Calculated properties

Formula, Space group, Case, Theory, "Lattice thermal conductivity along the c axis at 300 K (BTE, HSE06) [W/m-K]"
Ga2GeO5, No. 58, temperature: 300, HSE06, 5.41